Task: estimate the transition-state theory on HSE06-D3(BJ)//r2SCAN+rVV10 result for the reaction O-H* + RuCpEt(CO)2 → O-Ru(C5H5)(CO)2* + C2H6 (RuCpEt(CO)2 = dicarbonyl(cyclopentadienyl)(ethyl)ruthenium) at a full inhibitor layer of bis(dimethylamino)dimethylsilane (bound by SiMe2(NMe2)2 + H* → SiC4H12N* + C2H7N; 2.1 per nm²) on amorphous SiO2 with 4.1 OH/nm² (in-plane cell area 1.45 nm², pressure of the gas 10 Pa) (remark: not checked against measurements; a structure isn't fully relaxed; from a constrained structure, not a true saddle; one patch of a glass that a learned potential made; the slab has a lower form; with estimated vibrations).
Answer: log10(k/s⁻¹) from the adsorbed state at 250 °C -23.7

Task: estimate the transition-state theory on optB88-vdW//r2SCAN+rVV10 result for the reaction O-[C4H12NSi]* + MoO2Cl2 → O-MoOCl2(O[C4H12NSi])* at a full inhibitor layer of bis(dimethylamino)dimethylsilane (bound by SiMe2(NMe2)2 + H* → SiC4H12N* + C2H7N; 1.7 per nm²) on amorphous HfO2 with 6.7 OH/nm² (in-plane cell area 1.19 nm², pressure of the gas 10 Pa) (remark: not checked against measurements; an unconfirmed saddle; one patch of a glass that a learned potential made; with estimated vibrations).
Answer: log10(k/s⁻¹) from the adsorbed state at 400 °C -5.0

Task: estimate the transition-state theory on rev-vdW-DF2//r2SCAN+rVV10 result for the reaction Ru(chd)(CO)3 → Ru(chd)(CO)2* + CO* (Ru(chd)(CO)3 = tricarbonyl(1,3-cyclohexadiene)ruthenium) at a full inhibitor layer of ethanol (bound by EtOH → C2H5O* + ½ H2; 6.7 per nm²), less one molecule per cell, on pristine TiN(100) (in-plane cell area 1.78 nm², pressure of the gas 10 Pa) (remark: not checked against measurements; an unconfirmed saddle; the product can fall back, so it assumes a further step that takes 1 s; with estimated vibrations).
Answer: lg(r_net / s⁻¹) per site, competing pathways excluded, T = 150 °C -27.7, lg(r_net / s⁻¹) per site, competing pathways excluded, T = 250 °C -25.3 and lg(r_net / s⁻¹) per site, competing pathways excluded, T = 350 °C -23.7

Task: estimate the r2SCAN+rVV10 result for the reaction MoOF4 → MoF4* + O* at a full inhibitor layer of butanethiol (bound by BuSH → C4H9S* + ½ H2; 6.1 per nm²), less one molecule per cell, on bare tungsten(110) (1.48 nm² supercell) (remark: not checked against measurements; the reference layer relaxed to a lower form; the top may be a constrained point on the way into the layer).
Answer: TS energy relative to separated reactants -1.58 eV and transition-state energy difference between the inhibited and uninhibited surfaces (inhibited − uninhibited, each at its best site) 2.69 eV

Q: What does r2SCAN+rVV10 give for dicarbonyl(cyclopentadienyl)cobalt adsorbed on a full inhibitor layer of aniline (bound by aniline → C6H6N* + ½ H2; 5.4 per nm²), less one molecule per cell, on bare copper(111) (1.48 nm² supercell)?
A: The smallest separation between an H atom of the molecule and an C atom of an inhibitor is 2.67 Å, the h(Co) of the precursor above the uppermost heavy atom of the unperturbed layer is 3.1 Å and the net Bader charge of the adsorbed molecule is -0.01 e.

Task: estimate the transition-state theory on rev-vdW-DF2//r2SCAN+rVV10 result for the reaction [C5H14NSi]* + Ta(NtBu)(NMe2)3 → NMe2* + [C5H14NSi]Ta(NtBu)(NMe2)2* (Ta(NtBu)(NMe2)3 = (tert-butylimido)tris(dimethylamido)tantalum) at a full inhibitor layer of (dimethylamino)trimethylsilane (bound by SiMe3(NMe2) → SiC5H14N* + ½ H2; 1.9 per nm²) on bare ruthenium(0001) (in-plane cell area 1.57 nm², pressure of the gas 10 Pa) (remark: not checked against measurements; from a constrained structure, not a true saddle; with estimated vibrations).
Answer: log10(k/s⁻¹) from the adsorbed state at 250 °C -21.4